With rev-vdW-DF2, we obtain for an ordered monolayer of the thiol C11H25NS (R-SH → RS* + ½ H2, R = 11-aminoundecyl) on bare Cu(111) (3.64 molecules per nm², 1 per cell) (remark: without the metal adatoms that real thiolates bind) a tail gauche bond count of 0 per cell, an avg. no. of bonds to substrate of 2 per molecule and a mean bond length between adsorbate S and surface Cu of 2.28 angstrom.